Simulation summary

crystal, space group, case, functional, small-strain shear modulus [GPa]
NbSi2, P6222, "C40 structure, (0001)[-12-10] shear, all other stress components relaxed", r2SCAN, 146
InP, P63mc, "wurtzite phase, under pure shear stress on the (0001) plane in the [1-100] direction", r2SCAN, 28.3
CdS, F-43m, "under (111)[1-10] shear, all other stress components relaxed", r2SCAN, 11.8
Cu3Sn, Pmmn, "Strukturbericht D0_a, b < c < a setting, shearing along [010] on (001), other stresses held at zero", r2SCAN, 58
AuAl2, Fm-3m, "fluorite-type structure, in shear on (001) along [110], other stresses relaxed", r2SCAN, 54